formula	space group	system	functional	result
Lu3Zr2N2	P-3m1	-	r2SCAN	formation enthalpy -1.13 eV/atom
K10Cd5OTe9	C2/m	-	r2SCAN+rVV10	V/N 35.5 Å3/atom
monoclinic LiBeAlSi3As6	P2_1	-	the study of doping limits (r2SCAN, against HSE06's band edges)	p-type doping limit relative to the valence band maximum 0.74 eV; n-type pinning energy below the CBM 0.55 eV; lower of the n-type and p-type doping limits 0.55 eV
Bi2Ti2O7	P41212	(113) surface	r2SCAN	γ_surf 0.83 J/m²
cubic Ca6SnO8	Fm-3m	-	HSE06	V/N 14.4 Å3/atom
KLi2SbTe4	I-42m	-	r2SCAN+rVV10	formation enthalpy -0.68 eV/atom
monoclinic SrCa2Al2N4	C2	-	r2SCAN	formation enthalpy -1.28 eV/atom
triclinic KSn30TcSe32	P1	-	r2SCAN+rVV10	net spin moment 0.06 μB per atom
CuCrO4	Cmcm	-	r2SCAN	maximum local magnetic moment 0.68 Bohr magnetons; magnetisation μ0M 0.00 T; energy of the lowest non-ferromagnetic order relative to the ferromagnetic state -6 meV per magnetic atom
cubic Cu3Pt2Ta2O12	Pn-3	-	r2SCAN+U	V/N 11.0 Å3/atom
tetragonal Sr3Al2Hf2SiO12	I4_1/acd	-	HSE06	net spin moment 0.00 μB per atom
trigonal Pt2In3	P-3m1	neutral platinum vacancy (V_{Pt}), Pt-rich	r2SCAN	formation energy 0.21 eV